Calculated properties

| Compound | Symmetry | System | Method | Result |
|---|---|---|---|---|
| VPb$_{3}$ | Pm$\bar{3}$n | - | r²SCAN+rVV10 | net magnetic moment μ 0.84 μB per atom |
| Ge$_{4}$Te$_{3}$S | - | 2D sheet, both in-plane lattice constants changed by +2.4% | PBE0@PBE | ionization energy 5.13 eV |